Computed values

Calculations on the (010) surface of TiNiCu2 in P21/m (3.8 Å film) with HSE06 (remark: doubtful: it includes the strain energy of another functional's geometry) yield a surface energy σ of 1.76 J m⁻².

With PBEsol, we obtain for the (10-10) face of Ga₃PdPt₂Mg₃ in P-62m, hexagonal (thickness t = 18.1 Å) a surface energy σ of 1.34 J m⁻².

Calculations on the (100) face of TaTi₄N₄ in I4/m, tetragonal (thickness t = 10.0 Å) with HISS (remark: doubtful: it includes the strain energy of another functional's geometry) yield a surface energy σ of 2.51 J m⁻².

Calculations on the (110) face of MoCaO₄ in I4₁/amd, tetragonal (thickness t = 7.8 Å) with r²SCAN+rVV10 yield a surface energy σ of 0.71 J m⁻².